Calculated properties

thorutite (Ti2ThO6)
functional: r2SCAN+rVV10
density: 6.12 g/cm3
E_hull (compound itself excluded from the hull): 10 meV atom⁻¹
atomization energy per atom: 7.36 eV/atom
measured: density = 6.08 g/cm³ (synthetic, solid-state reaction at 1610 C, X-ray diffraction)